Simulation summary

compound & method & remark & result \\
\hline
amorphous Ta84Al16 oxide & r2SCAN+rVV10 & a learned potential made the glass & harmonic heat capacity (500 K) 0.375 J/(g K); harmonic heat capacity (600 K) 0.389 J/(g K) \\
amorphous Si$_{0.9}$Sr$_{0.1}$O$_{1.9}$ & r2SCAN+rVV10 & a learned potential made the glass & harmonic heat capacity (500 K) 0.886 J/(g K); harmonic heat capacity (600 K) 0.943 J/(g K) \\
W$_{0.7}$Si$_{0.2}$P$_{0.1}$ glass & r2SCAN & a learned potential made the glass & harmonic heat capacity (100 K) 0.106 J/(g K); harmonic heat capacity (150 K) 0.134 J/(g K); harmonic heat capacity (200 K) 0.150 J/(g K); harmonic heat capacity (250 K) 0.160 J/(g K); harmonic heat capacity (300 K) 0.165 J/(g K); harmonic heat capacity (400 K) 0.172 J/(g K) \\
amorphous Ta51Ti28Al16Nb5 oxide & r2SCAN+rVV10 & a learned potential made the glass & harmonic heat capacity (500 K) 0.463 J/(g K); harmonic heat capacity (600 K) 0.482 J/(g K) \\